First-principles data

Compound & Symmetry & Method & r2SCAN BTE lattice thermal conductivity at room temperature, averaged over x, y and z [W/m-K] \\
\hline
rhombohedral CsTe2O6 & #166 & Boltzmann equation in r²SCAN & 2.55 \\